DFT results

IrZnIn (#47), neutral V_{In}, In-rich regime | DFT (r2SCAN) | defect formation enthalpy ΔHf: 1.8 eV